First-principles data

When Mg2HfO4 (C2/m) is calculated with PBEsol, the static dielectric constant is 13.9.
When Rb2AgF3 (Immm) is calculated with HSE06, the calculated band gap is 4.10 eV.
We ran r²SCAN on FeInAl2 (I4/mmm) and found that its density of states within about 0.2 eV of the Fermi level is 0.288 states/eV per atom, its mean Fermi velocity is 8.953 10⁵ m/s, its spin polarisation near the Fermi level is 16.84 % and its largest spin moment on one atom is 2.802 μB.
We ran PET-OMAD-S+D3(BJ) (machine-learned potential) on RbSr2TlI6 (R3) and found that its elastic constant C44 is 7.01 GPa, its highest zone-centre vibration of the computed cell is 137.5 cm⁻¹, its Poisson's ratio (Hill average) is 0.402, its longitudinal speed of sound in a polycrystal is 2.174 km/s, its transverse speed of sound in a polycrystal is 0.879 km/s and its elastic Debye temperature is 83.89 K.
When La2PdZnAs2O2 (P-4m2) is calculated with PBEsol, the density of states within about 0.2 eV of the Fermi level is 0.440 states/eV per atom, the shear modulus (Hill average) is 35.19 GPa, the Young's modulus (Hill average) is 92.67 GPa, the elastic constant C11 is 156.1 GPa, the elastic constant C12 is 49.46 GPa and the elastic constant C13 is 69.73 GPa.
We ran r2SCAN+rVV10 on CoSn2 (I4/mcm) and found that its density of states within about 0.2 eV of the Fermi level is 0.447 states/eV per atom.
We ran r²SCAN on CdScInO4 (Imma) and found that its formation energy is -2.39 eV per atom.
We ran TPSS on MnCoTe (F-43m) (uniaxial strain ε = +3% along [111]) and found that its magnetic moment is 1.33 μB per atom.